transition state for conversion of B(CH3)3 and CH3CH2OH into B(CH3)2(OCH2CH3) and CH4 by homogeneous vapor-phase protonolysis, reaction path with spin multiplicity 1 by ωB97X-D3(BJ) => B-C distance (breaking bond) 1.82 angstrom, B-C Mayer bond order (breaking bond) 0.73, H-O distance (breaking bond) 1.23 angstrom, H-O Mayer bond order (breaking bond) 0.42, length of the developing boron–oxygen bond 1.61 angstrom, forming-bond B-O Mayer BO 0.69